Calculated properties

DFT-LDA gives the (0 1 0) face of LiAuP<sub>2</sub> (space group No. 12) (d<sub>slab</sub> = 11.3 Å) (remark: doubtful: it includes the strain energy of another functional's geometry) a surface energy of 1.06 J/m2. DFT (PBEsol) predicts that the (010) surface of HfNb3C2N2 (space group Cm) (7.7 Å film) has a surface energy of 3.27 J/m2. r2SCAN meta-GGA gives the (1 1 0) face of Ta<sub>3</sub>NbC (space group No. 12) (d<sub>slab</sub> = 12.5 Å) a surface energy of 3.26 J/m2. MS-B86bl gives the (1 1 0) face of InAu<sub>2</sub>Sb (space group No. 123) (d<sub>slab</sub> = 11.2 Å) (remark: doubtful: it includes the strain energy of another functional's geometry) a surface energy of 0.38 J/m2. r2SCAN meta-GGA predicts that the (1 0 0) face of BaCaCuO<sub>3</sub> (space group No. 12) (d<sub>slab</sub> = 12.4 Å) has a surface energy of 0.61 J/m2. BLYP predicts that the (11-20) face of Ti<sub>4</sub>SbN<sub>2</sub>S (space group No. 187) (d<sub>slab</sub> = 6.4 Å) (remark: doubtful: it includes the strain energy of another functional's geometry) has a surface energy of 1.07 J/m2. SCAN+rVV10 gives the (100) surface of BaBi5 (space group Immm) (10.1 Å film) (remark: doubtful: it includes the strain energy of another functional's geometry) a surface energy of 0.49 J/m2. HSE06 hybrid DFT predicts that the (0 1 0) face of HgZn<sub>2</sub>SSe<sub>2</sub> (space group No. 8) (d<sub>slab</sub> = 6.0 Å) has a surface energy of 0.32 J/m2. AM05 predicts that the (0001) face of Cu<sub>3</sub>Zn (space group No. 194) (d<sub>slab</sub> = 8.4 Å) (remark: doubtful: it includes the strain energy of another functional's geometry) has a surface energy of 1.88 J/m2. DFT-LDA predicts that the (1 1 0) face of MgSc<sub>3</sub>Ni<sub>2</sub> (space group No. 123) (d<sub>slab</sub> = 8.9 Å) (remark: doubtful: it includes the strain energy of another functional's geometry) has a surface energy of 1.35 J/m2. DFT (PBEsol) gives the (010) surface of Ca2PtP (space group Amm2) (4.3 Å film) a surface energy of 0.83 J/m2. HSE06 hybrid DFT gives the (11-20) face of TaMoN (space group No. 160) (d<sub>slab</sub> = 4.4 Å) (remark: doubtful: it includes the strain energy of another functional's geometry) a surface energy of 2.68 J/m2. DFT (PBEsol) gives the (0 1 0) face of ordered In<sub>0.8</sub>Al<sub>0.2</sub>P<sub>0.8</sub>Sb<sub>0.2</sub> (space group No. 44) (d<sub>slab</sub> = 8.4 Å) a surface energy of 0.63 J/m2. PET-MAD-S 1.6 (machine-learned potential) gives the (1 1 0) face of TiNb<sub>2</sub>Ru<sub>3</sub> (space group No. 123) (d<sub>slab</sub> = 4.3 Å) a surface energy of 2.22 J/m2. r2SCAN meta-GGA gives the (11-20) surface of Co2PdNi5 (space group R3m) (6.3 Å film) a surface energy of 2.18 J/m2. PBEsol+D3 predicts that the (0 0 1) face of Al<sub>5</sub>Se<sub>8</sub> (space group No. 216) (d<sub>slab</sub> = 10.4 Å) (remark: doubtful: it includes the strain energy of another functional's geometry) has a surface energy of 0.34 J/m2. DFT (PBEsol) gives the (0001) face of Ta<sub>2</sub>NbCo<sub>9</sub> (space group No. 166) (d<sub>slab</sub> = 12.3 Å) a surface energy of 3.03 J/m2. DFT-LDA predicts that the (1 1 0) face of WPt<sub>2</sub>Cu (space group No. 123) (d<sub>slab</sub> = 7.8 Å) (remark: doubtful: it includes the strain energy of another functional's geometry) has a surface energy of 2.92 J/m2. HSE06 hybrid DFT gives the (100) surface of TiTe (space group Pnma) (10.1 Å film) (remark: doubtful: it includes the strain energy of another functional's geometry) a surface energy of 1.49 J/m2. MACE-MPA-0 (machine-learned potential) gives the (1 1 0) face of PtAuAg<sub>2</sub> (space group No. 25) (d<sub>slab</sub> = 4.6 Å) a surface energy of 0.88 J/m2. HSE06 hybrid DFT gives the (1 1 0) face of full-Heusler HfNi<sub>2</sub>Sn (space group No. 225) (d<sub>slab</sub> = 8.8 Å) (remark: doubtful: it includes the strain energy of another functional's geometry) a surface energy of 1.73 J/m2. DFT (PBEsol) predicts that the (001) surface of PdAgF4 (space group P21/c) (11.2 Å film) has a surface energy of 0.29 J/m2. vdW-DF2 predicts that the (101) surface of Rh2CoAl3 (space group P4/mmm) (11.1 Å film) (remark: doubtful: it includes the strain energy of another functional's geometry) has a surface energy of 1.87 J/m2. r2SCAN meta-GGA gives the (0 1 0) face of EuIrSn<sub>2</sub> (space group No. 63) (d<sub>slab</sub> = 11.0 Å) (remark: doubtful: it includes the strain energy of another functional's geometry) a surface energy of 0.75 J/m2. DFT (PBEsol) gives the (0 1 0) face of La<sub>5</sub>IrGa<sub>2</sub> (space group No. 55) (d<sub>slab</sub> = 6.0 Å) a surface energy of 0.88 J/m2. r²SCAN+SOC gives the (1 0 0) face of SrPtZn (space group No. 129) (d<sub>slab</sub> = 8.7 Å) a surface energy of 0.91 J/m2. rev-vdW-DF2 gives the (110) surface of ZrPdAg (space group I4mm) (12.3 Å film) (remark: doubtful: it includes the strain energy of another functional's geometry) a surface energy of 1.62 J/m2. r2SCAN meta-GGA gives the (1 0 1) face of Ir<sub>3</sub>Si (space group No. 140) (d<sub>slab</sub> = 10.9 Å) a surface energy of 2.46 J/m2. HISS predicts that the (3 1 1) face of gold (space group No. 229) (d<sub>slab</sub> = 6.4 Å) (remark: doubtful: it includes the strain energy of another functional's geometry) has a surface energy of 0.95 J/m2. When Au (Fm-3m) is measured, the mean surface energy is 1.4 J/m² (solid-vapor). DFT (PBEsol) predicts that the (1 0 0) face of ordered Ta<sub>0.5</sub>Nb<sub>0.5</sub>Ge<sub>2</sub> (space group No. 12) (d<sub>slab</sub> = 8.5 Å) has a surface energy of 1.49 J/m2. DFT-LDA gives the (1 1 0) face of Ba<sub>2</sub>CdAsBi (space group No. 36) (d<sub>slab</sub> = 9.1 Å) (remark: doubtful: it includes the strain energy of another functional's geometry) a surface energy of 0.80 J/m2. HSE06 hybrid DFT predicts that the (10-10) face of 2H-copper aluminum dioxide (space group No. 194) (d<sub>slab</sub> = 9.9 Å) has a surface energy of 0.96 J/m2.